{"formula": "cubic CrMnRuSn", "sg": "F4̄3m", "xc": "DFT-r2SCAN", "m(Cr) [Bohr magnetons]": -3.12, "m(Mn) [Bohr magnetons]": 3.87, "m(Ru) [Bohr magnetons]": 0.37, "m(Sn) [Bohr magnetons]": 0.04}
{"formula": "monoclinic C₈H₁₀I₂", "sg": "C2/c", "xc": "r2SCAN+rVV10", "average electron effective mass [m0]": 2.10}